DFT results

Calculations on the Ge–F complex (Ge_In–F_i) in bixbyite In2O3 (#206) (charge +1, spin 1/2, on the In site with 6 O at a mean 2.18 Å, about C1 symmetry, nucleus: In with 6 O at 2.12 to 2.31 Å, 4.45 Å from the atom with the most spin) with hybrid DFT (HSE06) (remark: a lower, rearranged state exists; the isotropic part lacks core polarization) yield an isotropic hyperfine coupling constant a_iso for ¹¹⁵In of -37.3 MHz and an axial component of the ¹¹⁵In hyperfine tensor, (A∥ − a_iso)/2 of 3.26 MHz.
Calculations on Al on Ga's site next to a vacancy of Ga in InGaZnO4 (P2/m) (Ga and Zn ordered in rows, charge -2, spin 1/2, about Cs symmetry, nucleus: In with 6 O at 2.16 to 2.24 Å, 3.08 Å from the atom with the most spin) with DD-PBE0 on HSE06 geometries (remark: the isotropic part lacks core polarization) yield an isotropic hyperfine coupling constant a_iso for ¹¹⁵In of -14.8 MHz and an axial component of the ¹¹⁵In hyperfine tensor, (A∥ − a_iso)/2 of -0.66 MHz.